Calculated properties

the study of a defect (r²SCAN, against HSE06's band edges) gives F_N in Be3Al4N6 (P63/mmc) a defect's formation energy in mid-gap, under the growth that favours it of -0.83 eV. the study of a defect (r²SCAN, against HSE06's band edges, with one trapped carrier's self-interaction removed) gives B_Si in SrSiN2 (P21/c) a defect's formation energy in mid-gap, under the growth that favours it of 1.48 eV. the study of a defect (r²SCAN, against HSE06's band edges, with one trapped carrier's self-interaction removed) gives N_O in Sm2Zr2O5SeS (I4mm) a defect's formation energy in mid-gap, under the growth that favours it of 0.56 eV. the study of a defect (r²SCAN, against HSE06's band edges) gives interstitial H in Ga2Ge2O7 (P-1) a defect's formation energy in mid-gap, under the growth that favours it of 0.00 eV. the study of a defect (r²SCAN+rVV10, against HSE06's band edges) predicts that Sb_Te in ordered Mg0.75Cd0.25Te (P-43m) has a defect's formation energy in mid-gap, under the growth that favours it of 1.12 eV. the study of a defect (r²SCAN, against HSE06's band edges) predicts that H_i in Na4NbAlAs4 (I222) has a defect's formation energy in mid-gap, under the growth that favours it of 1.46 eV. the study of a defect (r²SCAN+rVV10, against HSE06's band edges, with one trapped carrier's self-interaction removed) gives Si on P's site in SnP2N4 (Pna21) a defect's formation energy in mid-gap, under the growth that favours it of 0.37 eV. the study of a defect (r²SCAN, against HSE06's band edges) gives interstitial H in BaPbTeIF (P4/nmm) a defect's formation energy in mid-gap, under the growth that favours it of 1.95 eV. the study of a defect (r²SCAN+rVV10, against HSE06's band edges, with one trapped carrier's self-interaction removed) predicts that As_Se in ZnBeSe2 (Pna21) has a defect's formation energy in mid-gap, under the growth that favours it of 0.12 eV. the study of a defect (r²SCAN, against HSE06's band edges) predicts that interstitial Be in orthorhombic BeSiN2 (Pna21) has a defect's formation energy in mid-gap, under the growth that favours it of 4.01 eV and an interstitial's formation energy in mid-gap, from its element of 3.77 eV. the study of a defect (r²SCAN, against HSE06's band edges) predicts that P_S in Li8Mg3Zn3S10 (Pmm2) has a defect's formation energy in mid-gap, under the growth that favours it of 1.29 eV and a peak energy of the acceptor's emission of 1.86 eV. the study of a defect (r²SCAN, against HSE06's band edges, with one trapped carrier's self-interaction removed) gives Ca_La in La2YTaO5Se2 (Cmcm) a defect's formation energy in mid-gap, under the growth that favours it of 0.49 eV. the study of a defect (r²SCAN+rVV10, against HSE06's band edges) gives interstitial H in AlSb (F-43m) a defect's formation energy in mid-gap, under the growth that favours it of 1.65 eV. the study of a defect (r²SCAN+rVV10, against HSE06's band edges) gives interstitial H in CuHgBe2GaTe5 (P21) a defect's formation energy in mid-gap, under the growth that favours it of 1.66 eV. the study of a defect (r²SCAN, against HSE06's band edges) gives N_O in Zn2P2O7 (C2/c) a defect's formation energy in mid-gap, under the growth that favours it of 1.11 eV. the study of a defect (r²SCAN, against HSE06's band edges) predicts that H_i in KGa3O5 (Pna21) has a defect's formation energy in mid-gap, under the growth that favours it of -0.53 eV. the study of a defect (r²SCAN, against HSE06's band edges, with one trapped carrier's self-interaction removed) predicts that Li_Be in BeSe (R3m) has a defect's formation energy in mid-gap, under the growth that favours it of -0.29 eV. the study of a defect (r²SCAN, against HSE06's band edges) gives H_i in Mg4As2Te (I-4m2) a defect's formation energy in mid-gap, under the growth that favours it of 1.40 eV. the study of a defect (r²SCAN+rVV10, against HSE06's band edges) gives V_Cu in Cu4Ga3AlTe8 (P-4) a defect's formation energy in mid-gap, under the growth that favours it of -0.37 eV. the study of a defect (r²SCAN, against HSE06's band edges) predicts that As_Se in Zn2Al2Se5 (P21) has a defect's formation energy in mid-gap, under the growth that favours it of 0.97 eV. the study of a defect (r²SCAN, against HSE06's band edges) gives As_Se in Cu3TaTe2Se2 (Cmm2) a defect's formation energy in mid-gap, under the growth that favours it of 0.45 eV. the study of a defect (r²SCAN+rVV10, against HSE06's band edges, with one trapped carrier's self-interaction removed) predicts that As_Se in AgCd2AlSe4 (I-42m) has a defect's formation energy in mid-gap, under the growth that favours it of 1.40 eV.